[r²SCAN+rVV10] hydroxylated m-ZrO₂(1̄11) with 4.5 bridging OH/nm², bis(ethylcyclopentadienyl)ruthenium adsorbed on a full inhibitor layer of ethanol (bound by EtOH + OH* → C2H5O* + H2O; 4.5 per nm²), less one molecule per cell,, surface cell area 1.33 nm²: shortest distance from the molecule's C to the surface's Zr = 3.74 Å, height of the precursor's Ru above the undisturbed layer's top heavy atom = 1.5 Å, net Bader charge of the adsorbed molecule = 0.01 e
[transition-state theory on optB88-vdW//r²SCAN+rVV10] amorphous WO3 with 4.1 OH per nm² (a model of tungsten's native oxide), carrying the product of Mo(CO)6 → Mo(CO)5* + CO, reaction Mo(CO)5* + H2 → Mo(CO)5(H2) (which leaves the surface), 1.46 nm² slab cell, gas phase at 10 Pa (remark: not checked against measurements; one patch of a glass that a learned potential made; the precursor's own reaction is doubtful): log10 of the net rate per site in s⁻¹, ignoring competing reactions (150 °C) = -2.4, log10 of the net rate per site in s⁻¹, ignoring competing reactions (250 °C) = -1.2, log10 of the net rate per site in s⁻¹, ignoring competing reactions (350 °C) = -0.4, log10 of the net rate per site in s⁻¹, ignoring competing reactions (450 °C) = 0.2
[ωB97X-D3(BJ)] gas-phase ligand exchange InCp + AlCl3 → InCl + AlCpCl2: In-C distance (reacting bond in the first reactant) = 2.59 Å, In-C Mayer bond order (reacting bond in the first reactant) = 1.35, Hirshfeld charge on the In in the first reactant = 0.23 e, Al-Cl distance (reacting bond in the second reactant) = 2.07 Å, Al-Cl Mayer bond order (reacting bond in the second reactant) = 1.27, Hirshfeld charge on the Al in the second reactant = 0.54 e
[RPBE on rescaled r²SCAN geometries] gold [Fm3̄m], free-standing 0.95 nm thick (111) film, 4 ML thick (remark: this method missed its lab check on elements' work functions): work function = 5.01 eV
[rev-vdW-DF2] interstitial fluorine just below the Al/Ir-terminated (110) surface of IrAl, 5 F* per cell, areal density 9.8 nm⁻², weakest-binding one moved to its minimum-energy site 2.15–4.3 Å under the surface, other F* staying adsorbed (remark: this method missed its lab check on pure metals; the layer reconstructs the surface, and other reconstructions may be lower; a whole plane shifted sideways, so it may depend on the slab's size; metastable, as a structure with a displaced host atom lies over 1 eV lower): energy relative to F on the surface = 4.77 eV
[PBE0-D3(BJ)] gas-phase reaction Pd(hfac)2 → Pd(hfac) + hfac, hfac: hexafluoroacetylacetonato (remark: not checked against measurements; the functionals disagree widely): bond dissociation enthalpy at 298 K = 339.9 kJ/mol, reaction entropy at 298 K and 1 bar = 251 J/(mol K)
[r²SCAN+rVV10] La-doped polar orthorhombic ZrO₂ (Pca2₁) with La on 6.25% of cation sites and charge-compensating vacancies on 1.56% of O sites, (001)-oriented film, ε = -3% (biaxial), one Zr₃₀La₂O₆₃ special quasirandom structure, monodomain, x1 along the long cell axis, x3 along P referenced to fluorite (remark: functionals disagree widely): clamped-ion piezoelectric constant e33 = 0.62 C/m², internal-strain part of the piezoelectric constant e33 = -1.15 C/m²
[r2SCAN] C guest atom in an interstitial hole of the asymmetric 70° (10 6̄ 4̄ 1)/(8 6̄ 2̄ 9̄) grain boundary of A3 (hcp) Ru, MLFF-screened site, rank 89 out of 94 counting from the most stable, areal solute concentration 0.99 atoms/nm² (remark: not checked against measurements): segregation energy from its most stable site in bulk Ru (negative if bound) = 0.43 eV
[transition-state theory on r²SCAN+rVV10] amorphous SiO₂ with 4.1 OH per nm² plus the O-MoCl₄* groups left by O-H* + MoCl₅ → O-MoCl₄* + HCl, reaction MoCl4* + H2 → MoHCl3* + HCl, 1.45 nm² slab cell, gas phase at 10 Pa (remark: not checked against measurements; from a constrained structure, not a true saddle; one patch of a glass that a learned potential made; the precursor's own reaction is doubtful; the slab has a lower form; with estimated vibrations): log10 of the reaction probability per collision (250 °C) = -10.0
[rev-vdW-DF2] gaseous Al2(NEt2)2(tBu)Cl3, from the crystal with space group P21/c, 4 formula units per primitive cell, hypothetical packing copied from the Ga analogue: dipole moment = 2.83 D, mean Al-Cl bond length = 2.138 Å, mean Al-C bond length = 2.002 Å, mean Al-N bond length = 1.971 Å
[DD-PBE0] O-site Cl in amorphous Ga-Zn mixed oxide ([Ga]:[Zn] = 1:5), replacing O that was bonded to Zn at 1.96, 2.00, 2.02 and 2.03 Å, Fermi energy at the conduction band edge, with respect to ½Cl₂ and ½O₂ (remark: a learned potential made the glass; not checked against measurements; one site in one model): formation energy (charge +1) = 1.77 eV
[ωB97X-D3(BJ)] gaseous WF4Cl2⁺, doublet, cation of: dichlorotetrafluorotungsten: smallest F-W-F angle = 89 degrees, largest F-W-F angle = 178 degrees
[ωB97M(2)//PBE0-D3(BJ)] gas-phase reaction Zn(iBu)2 → Zn(iBu) + iBu (remark: the same calculation in ωB97M-V missed its lab check): bond dissociation enthalpy at 298 K = 297.8 kJ/mol
[DD-PBE0 on HSE06 geometries] α-Al2O3 [R-3c], C on Al's site next to interstitial O, charge 0, spin 1/2, about C1 symmetry, nucleus: O with 1 C at 1.32 Å and 2 Al at 1.93 to 1.98 Å, 3.45 Å from the atom with the most spin (remark: this charge is never the stable one; the sign means little, as η is near 1): quadrupole coupling eQVzz/h of ¹⁷O = 8.20 MHz
[PBEsol + Boltzmann transport with a constant mean free path] PbCuY [P6₃mc], r2SCAN-optimized geometry (remark: not checked against measurements): transverse orbital magnetoresistance Δρ/ρ (averaged over three axes, with field times mean free path at 100 T nm) = 1.0 %, transverse orbital magnetoresistance Δρ/ρ (averaged over three axes, with field times mean free path at 1000 T nm) = 68 %, longitudinal orbital magnetoresistance Δρ/ρ (averaged over three axes, with field times mean free path at 100 T nm) = 0.18 %, longitudinal orbital magnetoresistance Δρ/ρ (averaged over three axes, with field times mean free path at 1000 T nm) = 6.3 %
[LAK on r²SCAN geometries] amorphous In-Ga-Zn oxide (In:Ga:Zn = 2:3:1), O atom (bonded to 1 In, 1 Ga and 1 Zn at 1.80 to 2.10 Å), defect-free, quenched sample 1 (remark: such values missed their lab check; a learned potential made the glass): quadrupole coupling C_Q of ¹⁷O = 4.75 MHz